compound & space group & theory & result \\
\hline
cubic ScFeGa3 & #221 & r2SCAN & electrons per atom (filled shells, Ga 4p) 2.2; band centre from the Fermi level (filled shells, Ga 4p) -3.73 eV \\
monoclinic La2N2S & #15 & r2SCAN & electrons per atom (filled shells, La 5d) 1.5; band centre from the valence band top (filled shells, La 5d) -3.61 eV; electrons per atom (filled shells, La 4f) 0.3; band centre from the valence band top (filled shells, La 4f) -2.31 eV; electrons per atom (filled shells, N 2p) 3.5; band centre from the valence band top (filled shells, N 2p) -4.51 eV \\